We ran HISS on a near-interface V_Ga at the Al$_2$O$_3$/In$_{0.5}$Ga$_{0.5}$As(001) interface, As-terminated (interface 1 (Al$_2$O$_3$ on the upper As-terminated In$_{0.5}$Ga$_{0.5}$As(001) face), 5.4 Å into the In$_{0.5}$Ga$_{0.5}$As) (remark: one site in one model; shallow levels aren't counted; the defect moves or rebonds away from this site) and found that its stable charge with the Fermi level at the VBM of In0.5Ga0.5As is 3 e and its stable charge with the Fermi level at the CBM of In0.5Ga0.5As is -3 e.